First-principles data

Within LDA, a neutral Si-site vacancy (V_{Si}) (next to 2 Co, 1 Pd, 1 Ru and 6 Si) in RuCoPd2Si8 (P2/m) (24-atom simulation cell, with respect to the elemental phases) is found to have a formation enthalpy of 2.21 eV.
A neutral Mo-site vacancy (V_{Mo}) (next to 4 S and 2 Se) in Mo2SSe3 (Imm2) (24-atom simulation cell, with respect to the elemental phases) was studied in r²SCAN+D3(BJ), where its formation enthalpy equals 6.41 eV.
A neutral Ta self-interstitial (Ta_{i}) in ZrTaB2 (R-3m) (28-atom simulation cell, with respect to the elemental phases) was studied in GGA-PBE, where its formation enthalpy equals 4.26 eV.
The neutral O interstitial (O_{i}) in Ge5SiN8 (R-3m) (28-atom simulation cell, with respect to the elemental phases) was studied in GGA-PBE, where its formation enthalpy equals 2.37 eV.
A neutral Mg-site vacancy (V_{Mg}) in cubic perovskite RbMgF3 (40-atom simulation cell, with respect to the elemental phases) was studied in r²SCAN, where its formation enthalpy equals 13.80 eV.
Within MACE-MPA-0+D3(BJ) (machine-learned potential), a neutral Se-site vacancy (V_{Se}) in Sb2SeTe2 (R3m) (35-atom simulation cell, with respect to the elemental phases) is found to have a formation enthalpy of 1.32 eV.
Within PBE+D2, a neutral Al antisite on the In site (Al_{In}) (site 1 of 2) in In2Al3P5 (Cm) (30-atom simulation cell, with respect to the elemental phases) (remark: doubtful: it includes the strain energy of another functional's geometry) is found to have a formation enthalpy of -1.29 eV.
A neutral La antisite on the In site (La_{In}) (site 5 of 5) in Lu2LaIn5Ga4 (Pmm2) (24-atom simulation cell, with respect to the elemental phases) was studied in PET-MAD-S 1.6 (machine-learned potential), where its formation enthalpy equals 0.58 eV.
Within RPBE, a neutral Mn-site vacancy (V_{Mn}) in Rb2MnTe2 (C2/c) (30-atom simulation cell, with respect to the elemental phases) (remark: doubtful: it includes the strain energy of another functional's geometry) is found to have a formation enthalpy of 1.38 eV.
Within GGA-PBE, a neutral Si self-interstitial (Si_{i}) in GeSi4 (R3m) (40-atom cell, Si-rich growth conditions) (remark: doubtful: it includes the strain energy of another functional's geometry) is found to have a formation enthalpy of 3.77 eV.
A neutral O self-interstitial (O_{i}) in rutile GeO2 (48-atom cell, Ge-rich growth conditions) was studied in GGA-PBEsol, where its formation enthalpy equals 6.27 eV.
Within MACE-MPA-0 (machine-learned potential), a neutral O-site vacancy (V_{O}) (4-fold site) in Hf2ZrTiO8 (I-42m) (24-atom simulation cell, with respect to the elemental phases) is found to have a formation enthalpy of 5.21 eV.
A neutral Ti antisite on the Al site (Ti_{Al}) in Ti2CuAl (Pmmm) (32-atom simulation cell, with respect to the elemental phases) was studied in GGA-PBEsol, where its formation enthalpy equals 1.15 eV.
Within MACE-MPA-0 (machine-learned potential), a neutral Sn-site vacancy (V_{Sn}) in SnTe (R-3m) (in-plane strain: +0.75% biaxial, plane: (0001), cell size: 32 atoms, μ_Te at the Te-rich limit) is found to have a formation enthalpy of -0.02 eV.
Within vdW-DF, a neutral O vacancy (site 4 of 8) in LaScTa2O8 (Cm) (24-atom cell, from the pure elements) (remark: doubtful: it includes the strain energy of another functional's geometry) is found to have a formation enthalpy of 6.50 eV.
A neutral Se-site vacancy (V_{Se}) (next to 2 Bi and 4 Sb) in a sheet of BiSb3Se2Te4 (20-atom simulation cell, with respect to the elemental phases) was studied in MACE-MPA-0 (machine-learned potential), where its formation enthalpy equals 1.38 eV.